Simulation summary

cubic TaOsIrBe (F-43m, #216) was studied in r²SCAN, where its G-modulus equals 138 GPa and its Young's modulus E equals 356 GPa. Within r²SCAN, Ti3SbH (P63/mmc) is found to have an average volume per atom of 14.3 A^3/atom.